Computed values

HCHO on Rh(111) | rev-vdW-DF2 (remark: this method missed its lab check) | adsorption energy (negative if bound): -1.13 eV | formation energy (against CH4(g), H2O(g) and H2(g)): 1.20 eV
solid Ga2(dmae)2(Me)4, molecular crystal, space group Pna21, hypothetical packing copied from the In analogue | rev-vdW-DF2 (remark: this method missed its lab check on differences between like compounds; melting and decomposition are ignored; this method overstates metal-organics' vapor pressures, on average over tenfold; this functional's sublimation energies depend on the pseudopotentials) | log10 of the vapor pressure in Pa (25 °C): -1.4 | log10 of the vapor pressure in Pa (50 °C): 0.0 | log10 of the vapor pressure in Pa (100 °C): 2.3 | log10 of the vapor pressure in Pa (150 °C): 4.0 | sublimation temperature at a vapor pressure of 1 Torr: 370 K
amorphous InGaZnO4 of low density (4.75 g/cm³), In atom (bonded to 5 O at 2.07 to 2.23 Å), defect-free, quenched sample 5 | r2SCAN with semicore states (remark: such values missed their lab check, which had only other elements; a learned potential made the glass) | quadrupole coupling C_Q of ¹¹⁵In: 461 MHz
Al(CH₃O)Cl* on Al-terminated Al₃Ta(110) | r2SCAN+rVV10//rev-vdW-DF2 (remark: the same calculation in rev-vdW-DF2 missed its lab check) | formation energy (against Al(s), CH4(g), H2O(g), HCl(g) and H2(g)): -2.33 eV
adsorbate-free Mo(110), surface Mo atom (bonded to H and 10 Mo; level with the adsorbate-free surface's top heavy atom) beside reacted AlHMe2 (split into CH3Al (on Mo), H (on Mo) and CH3 (on Mo)), surface concentration Γ = 0.89 nm⁻² | PBEsol ΔSCF on r2SCAN+rVV10 geometries (remark: its lab check passed, but had no case like this; other products may be lower) | core-level Mo 3d5/2 binding energy (from the Fermi level, calibrated to one measured line): 227.73 eV | core-level Mo 3d5/2 binding-energy shift (relative to the substrate's own line): -0.17 eV
the sublimation Zn2(C6H10NS2)4(s) → Zn2(C6H10NS2)4(g) (C6H10NS2 has SMILES S=C([S-])N1CCCCC1), molecular crystal, space group P-1, 1 formula unit per primitive cell | r2SCAN-D4//rev-vdW-DF2 (remark: the same calculation in rev-vdW-DF2 missed its lab check on differences between like compounds) | static sublimation energy (no vibrations): 243.9 kJ/mol | sublimation enthalpy at 298 K (estimated as the static energy minus 2RT): 238.9 kJ/mol | D4 dispersion part of the static sublimation energy: 149.2 kJ/mol
oxygen-deficient Al-doped rutile TiO₂ (2 Ti-site Al and 1 O vacancy in 16 f.u.), lowest arrangement found, (101) film strained 50% of the way to the lattice of IrO2, space group P1, the ideal rutile cell's axes, single domain at 0 K and fixed strain | DFT-PBEsol (remark: the same calculation in r2SCAN+rVV10 missed its lab check; the rutile cell can't hold a distortion that may lower it; functionals give different space groups; for one orientation of the dopants; the cell is polar, so this may be a frozen ferroelectric's response; undoped rutile TiO2 comes out much too soft) | lowest principal static permittivity: 69.9 | middle principal static permittivity: 144 | highest principal static permittivity: 396
wurtzite AlN (space group P6₃mc), nitrogen-site carbon, Q = +1, S = 1, ~C1 | r2SCAN on HSE06 geometries | net spin on all the Al atoms: 0.20 electrons | net spin on all the C atoms: 1.19 electrons | net spin on all the N atoms: 0.61 electrons
wurtzite Al₀.₇₅Sc₀.₂₅N alloyed with In at 16.7% of the cation sites, stress-free, Al₂₈Sc₁₂In₈N₄₈ SQS supercell, one configuration | DFT (LDA) (remark: not checked against measurements) | lattice constant a: 3.258 Å | lattice constant c: 5.105 Å
gaseous GeClI3, name: chlorotriiodogermane | PBE0-D3(BJ)//ωB97X-D3(BJ) (remark: not checked against measurements) | adiabatic ionization energy: 9.18 eV | adiabatic electron affinity: 2.64 eV
gas-phase reaction Ga(C₂H₅)₃ + HCOOH → Ga(C₂H₅)₂(HCOO) + C₂H₆ | ωB97M-V//ωB97X-D3(BJ) | reaction enthalpy at 298 K: -165.7 kJ/mol | Gibbs energy of reaction at 100 °C and 1 bar: -153.7 kJ/mol | Gibbs energy of reaction at 200 °C and 1 bar: -151.0 kJ/mol | Gibbs energy of reaction at 300 °C and 1 bar: -148.3 kJ/mol | Gibbs energy of reaction at 400 °C and 1 bar: -145.6 kJ/mol
H2 adsorbed on Ru(0001) precovered with 1.9 acac per nm², 1.59 nm² cell, acac: acetylacetonate | RPBE//rev-vdW-DF2 (remark: the same calculation in rev-vdW-DF2 missed its lab check on clean surfaces; an adsorbed state may be short-lived; it may split as it lands; the clean surface's cell may differ in width) | change in adsorption energy from the clean surface (positive if weaker): 0.12 eV